Computed values

Crystal & Symmetry & Functional & Shear modulus (Hill average) [GPa] & Young's modulus (Hill average) [GPa] & Elastic constant C11 [GPa] & Elastic constant C12 [GPa] & Elastic constant C44 [GPa] \\
\hline
lithium hexafluoroantimonate (LiSbF$_6$) & Fm-3m, no. 225 & GGA-PBEsol & 16.40 & 42.12 & 60.72 & 18.39 & 13.82 \\